Computed values

Task: estimate the HSE06 result for tetragonal Be₂Zn₃S₄Se [I4̄m2].
Answer: elastic Debye temperature 422.6 K

Q: What does PBEsol give for cubic CrAu₃ [Pm3̄m]?
A: The elastic Debye temperature is 172.8 K.

Task: estimate the rev-vdW-DF2 result for tetragonal CdAt₂ [I4̄2d].
Answer: elastic Debye temperature 84.58 K

Q: What does HSE12s give for orthorhombic WSi₃C₄ [Amm2]?
A: The elastic Debye temperature is 704.0 K.